According to DFT-r2SCAN, the (001) surface of Sc4AsS4 (I4/m) has a specific surface energy of 0.49 J m⁻².